At the DFT (r2SCAN) level, Er2PdGa3 (space group Cm) shows a density ρ of 9.31 g/cm^3, an energy relative to the most stable decomposition products of 25 meV/atom and an electronic density of states at the Fermi level N(E_F) of 0.39 per eV per atom.
At the DFT (r2SCAN) level, Al2 O2 Y5 (space group Imma) shows a density ρ of 4.29 g/cm^3, an energy relative to the most stable decomposition products of 99 meV/atom, a cohesive energy of 5.28 eV atom⁻¹ and an electronic density of states at the Fermi level N(E_F) of 0.47 per eV per atom.
At the DFT (r2SCAN) level, YMn₆Sn₆ (Y166) (space group P6/mmm) shows a density ρ of 7.35 g/cm^3, an energy relative to the most stable decomposition products of 4 meV/atom, a cohesive energy of 3.50 eV atom⁻¹ and an electronic density of states at the Fermi level N(E_F) of 0.64 per eV per atom.
At the r2SCAN+rVV10 level, Cu2 Hf3 Se8 Tl2 (space group C2/m) shows a density ρ of 7.86 g/cm^3, an energy relative to the most stable decomposition products of -1 meV/atom and a cohesive energy of 4.75 eV atom⁻¹.
At the r2SCAN+rVV10 level, In2 S6 Zn3 (space group P3m1) shows a density ρ of 4.38 g/cm^3, an energy relative to the most stable decomposition products of 78 meV/atom and a cohesive energy of 3.43 eV atom⁻¹. Experimentally, In2 S6 Zn3 (hexagonal) has a density of 4.31 g/cm³ (calculated from lattice parameters).
According to DFT (r2SCAN), alpha-PdBi₂ has a density ρ of 11.31 g/cm^3, an energy relative to the most stable decomposition products of 18 meV/atom, a cohesive energy of 3.08 eV atom⁻¹ and an electronic density of states at the Fermi level N(E_F) of 0.36 per eV per atom. Measurements on PdBi2 (C2/m) find a density of 11.5 g/cm³ (froodite, synthetic, measured).
According to DFT (r2SCAN), L12 ZrAl3 (space group Pm-3m) has a density ρ of 4.19 g/cm^3, a cohesive energy of 4.62 eV atom⁻¹ and an electronic density of states at the Fermi level N(E_F) of 0.41 per eV per atom. Experiment gives ZrAl3 (I4/mmm) a density of 4.098 g/cm³ (X-ray density).
At the r2SCAN+rVV10 level, BaHCl3 (space group P21/m) shows a density ρ of 2.98 g/cm^3, an energy relative to the most stable decomposition products of 90 meV/atom and a cohesive energy of 3.68 eV atom⁻¹.
At the r2SCAN+rVV10 level, chalcopyrite BeGeAs₂ shows a density ρ of 4.90 g/cm^3, an energy relative to the most stable decomposition products of -66 meV/atom and a cohesive energy of 3.76 eV atom⁻¹.
According to DFT (r2SCAN), Ca2 Cu1 In3 (space group Cm) has a density ρ of 5.47 g/cm^3, an energy relative to the most stable decomposition products of 39 meV/atom, a cohesive energy of 3.00 eV atom⁻¹ and an electronic density of states at the Fermi level N(E_F) of 0.42 per eV per atom.
According to r2SCAN+rVV10, Ge7 Sc3 (space group Cmmm) has a density ρ of 5.96 g/cm^3, an energy relative to the most stable decomposition products of 62 meV/atom, a cohesive energy of 4.60 eV atom⁻¹ and an electronic density of states at the Fermi level N(E_F) of 0.31 per eV per atom.
At the PBE0 level, Ag3 Ca3 F18 La2 Sc1 (space group P3) shows a density ρ of 5.11 g/cm^3 and an energy relative to the most stable decomposition products of 30 meV/atom.
According to DFT (r2SCAN), ZnBeSi2N4 (space group Pc) has a density ρ of 4.17 g/cm^3, an energy relative to the most stable decomposition products of 31 meV/atom and a cohesive energy of 5.37 eV atom⁻¹.
At the r2SCAN+rVV10 level, Pt4 Sn5 (space group P6₃/mmc) shows a density ρ of 12.19 g/cm^3, an energy relative to the most stable decomposition products of 16 meV/atom, a cohesive energy of 5.20 eV atom⁻¹ and an electronic density of states at the Fermi level N(E_F) of 0.30 per eV per atom.
At the DFT (r2SCAN) level, BaPt(AsO4)2 (space group C2/m) shows a density ρ of 5.82 g/cm^3, an energy relative to the most stable decomposition products of 21 meV/atom and a cohesive energy of 4.59 eV atom⁻¹.
At the r2SCAN+U level, ZnMo8O10 (space group Cc) shows a density ρ of 6.83 g/cm^3 and an energy relative to the most stable decomposition products of 285 meV/atom.